At the transition-state theory on r²SCAN+rVV10 level, the reaction [CO2]H* + RuO4 → [CO2]ORuO2(OH)* at a full inhibitor layer of HCOOH (bound by HCOOH + OH* → CHO2* + H2O; 1.4 per nm²), less one molecule per cell, on model SiOCH: methylated a-SiO2, 2.8 Si-CH3 nm⁻², 1.4 OH nm⁻² (1.45 nm² periodic slab, gas held at 10 Pa) (remark: not checked against measurements; one patch of a glass that a learned potential made; the slab may have a lower form; with estimated vibrations) shows a log10 of net reaction events per site per second at 150 °C, disregarding competing reactions of -3.1, a log10 of net reaction events per site per second at 250 °C, disregarding competing reactions of -2.4 and a log10 of net reaction events per site per second at 350 °C, disregarding competing reactions of -1.9.